First-principles data

We ran r2SCAN on Y3Al5O12 garnet and found that its Y 4d orbital occupancy per atom is 1.1, its band center ε_4d − E_VBM of occupied Y states is -2.31 eV, its Al 3p orbital occupancy per atom is 0.7, its band center ε_3p − E_VBM of occupied Al states is -3.10 eV, its O 2p orbital occupancy per atom is 5.1 and its band center ε_2p − E_VBM of occupied O states is -1.88 eV.
We ran r2SCAN on Ni3Zn2Ga in P-3m1 and found that its ħω_p is 6.54 eV, its RMS Fermi velocity is 5.93 ×10⁵ m/s, its figure of merit ρ0λ is 7.17 ×10⁻¹⁶ Ω m², its plasma frequency along the direction where it is lowest is 6.47 eV, its Drude plasma energy (maximum over directions) is 6.57 eV and its ρ0λ along the best axis is 7.01 ×10⁻¹⁶ Ω m².
When PtGa2Al6 in Immm is calculated with r2SCAN (remark: metallic, and in good metals electrons carry most of the heat), the Pugh's ratio B/G is 2.00, the speed of sound (longitudinal) is 5.47 km s⁻¹, the sound velocity vT (shear mode) is 3.00 km s⁻¹, the average sound velocity is 3.34 km s⁻¹, the Debye temperature is 380 K and the minimum phonon thermal conductivity is 0.93 W m-1 K-1.
We ran r²SCAN+rVV10 on LiI2Br in #1 and found that its cell volume per atom is 32.5 Å3/atom.
We ran r²SCAN+U+rVV10 on Na2Mn2(C2O4)3·2H2O in P21/c and found that its bulk modulus B0 is 32 GPa.
When Y6Bi2AsTe3 in #12 is calculated with r²SCAN+rVV10, the real permittivity ε′ at 633 nm is 6.9 and the imaginary part of the dielectric constant at a wavelength of 633 nm is 5.3.
We ran r²SCAN+rVV10 on RuC3O3Br2 in #12 and found that its theoretical minimum direct band gap is 2.60 eV.
When Sr4Mn3O10 in Cmce is calculated with r²SCAN+U, the elastic shear modulus is 61.0 GPa, the elastic modulus (E) is 156 GPa, the Poisson ratio is 0.28, the mass density is 5.24 g/cc, the bulk modulus is 115 GPa and the universal anisotropy index (5G_V/GR + KV/KR − 6) is 0.20.
We ran r2SCAN on NbCuP2 in #62 and found that its imaginary part of the interband dielectric function at 0.5 eV is 41, its imaginary part of the interband dielectric function at 0.75 eV is 36, its imaginary part of the interband dielectric function at 1 eV is 38, its imaginary part of the interband dielectric function at 1.25 eV is 30, its imaginary part of the interband dielectric function at 1.5 eV is 26 and its imaginary part of the interband dielectric function at 2 eV is 20.
We ran r2SCAN on Ni7Pt2Cu in #2 and found that its N(EF) with SOC is 0.90 per eV per atom and its SOC-corrected cohesive energy is 4.66 eV/atom.
When Hg6As2Br2Cl in #2 is calculated with r²SCAN+rVV10, the average Bader volume of Hg is 27.1 Å³, the average Bader volume of As is 23.4 Å³, the average Bader volume of Br is 31.0 Å³ and the average Bader volume of Cl is 28.0 Å³.
We ran r2SCAN on Hf6ZnIn in #123 and found that its mean imaginary part of the interband dielectric function from 800 to 2500 nm is 49.
When Rh4PdPt5 in #123 is calculated with r2SCAN, the R at λ = 450 nm is 74 %, the R at λ = 550 nm is 77 %, the R at λ = 633 nm is 79 % and the R at λ = 650 nm is 79 %.
When Cr3Co2Ga2 in #160 is calculated with r2SCAN, the E_form is -0.04 eV/atom.
We ran r²SCAN+U on MgV4O8 in Pm and found that its theoretical volume deformation potential of the minimum direct band gap is 3.38 eV, its d ln μ/d ln V of the magnetic moment μ is 0.07 and its bulk modulus is 116 GPa.
When Nd2Ni12P7 in #174 is calculated with r2SCAN, the hyperbolic window width is 0.00 eV and the mean imaginary part of the interband dielectric function from 800 to 2500 nm is 43.
We ran r2SCAN on Sr3Pd3Zn8 in #71 and found that its D(EF) is 0.40 per eV per atom.
When Ta6MnRu in #139 is calculated with r2SCAN, the average net Bader charge per Ta atom is 0.33 e, the average net Bader charge per Mn atom is -0.51 e and the average net Bader charge per Ru atom is -1.47 e.
We ran r2SCAN on LaMg2Ru in #63 (remark: metallic, and in good metals electrons carry most of the heat) and found that its Pugh's ratio B/G is 2.21, its speed of sound (longitudinal) is 3.90 km s⁻¹, its sound velocity vT (shear mode) is 2.07 km s⁻¹, its average sound velocity is 2.31 km s⁻¹, its Debye temperature is 241 K and its minimum phonon thermal conductivity is 0.55 W m-1 K-1.
When EuPS3 in P21/c is calculated with r2SCAN, the nearest-neighbour P–S distance is 2.02 Å and the nearest-neighbour Eu–S distance is 3.01 Å.
We ran r2SCAN on BaRh6Sb4 in #187 and found that its volume-specific absorption cross-section σ_abs/V of a small sphere in H₂O (400–700 nm) is 16 μm²/μm³ and its volume-specific absorption cross-section σ_abs/V of a small sphere in H₂O (700–1350 nm) is 5.0 μm²/μm³.
When MgCu2-type TmAl2 is calculated with r2SCAN, the C11 is 197 GPa, the C12 is 36.3 GPa and the C44 is 64.9 GPa.
We ran r²SCAN+U on Fe(BF4)F in C2/c and found that its θCW is -73 K.
When AgCoTeO6 in #9 is calculated with r²SCAN+U, the theoretical bandgap energy is 0.43 eV.
We ran r2SCAN on Ca3Ni8Sn in #160 and found that its ħω_p is 2.48 eV, its RMS Fermi velocity is 2.20 ×10⁵ m/s, its figure of merit ρ0λ is 18.8 ×10⁻¹⁶ Ω m², its plasma frequency along the direction where it is lowest is 2.09 eV, its Drude plasma energy (maximum over directions) is 2.65 eV and its ρ0λ along the best axis is 16.7 ×10⁻¹⁶ Ω m².
We ran r2SCAN on Ba3Mg4Zn4 in #71 and found that its volume-specific absorption cross-section σ_abs/V of a small sphere in H₂O (400–700 nm) is 22 μm²/μm³ and its volume-specific absorption cross-section σ_abs/V of a small sphere in H₂O (700–1350 nm) is 5.4 μm²/μm³.
When MnTi3V2(PO4)6 in #146 is calculated with r²SCAN+U shifted to the HSE06 gap, the ordinary index no at 589 nm (E ⊥ c) is 1.87 and the refractive index at 589 nm for light polarized along c is 1.40.
We ran r²SCAN+rVV10 on ordered SeI0.5Br0.5 in #15 and found that its average Bader volume of Se is 29.5 Å³, its average Bader volume of I is 45.1 Å³ and its average Bader volume of Br is 36.7 Å³.
We ran r²SCAN+rVV10 on Ag3AlSe3 in #14 and found that its electron effective mass me* at 2° from c is 0.26 mₑ, its effective mass of conduction electrons along a direction inclined 2° to the reciprocal lattice vector a* is 0.32 mₑ and its effective mass of electrons along the crystallographic b axis is 0.33 mₑ.
When Mn2NiPd9 in #123 is calculated with r2SCAN, the nearest-neighbour Ni–Pd distance is 2.70 Å, the Pd–Pd nearest-neighbor distance is 2.70 Å and the nearest-neighbour Mn–Pd distance is 2.74 Å.
When Ru2RhAl3 in #123 is calculated with r2SCAN, the ħω_p is 6.42 eV, the RMS Fermi velocity is 5.94 ×10⁵ m/s, the figure of merit ρ0λ is 8.28 ×10⁻¹⁶ Ω m², the plasma frequency along the direction where it is lowest is 5.77 eV, the Drude plasma energy (maximum over directions) is 6.72 eV and the ρ0λ along the best axis is 7.45 ×10⁻¹⁶ Ω m².
When Mg2ZnGa in #11 is calculated with r2SCAN, the unscreened intraband plasma energy is 7.00 eV, the smallest principal Drude plasma energy ħω_p is 4.89 eV, the lowest plasmon energy ħω_pl is 12.68 eV, the Q_LSP (−ε′/ε″) at 633 nm is 0.32, the solar-weighted absorptance of an optically thick sample is 26 % and the VLT (10 nm film) is 10 %.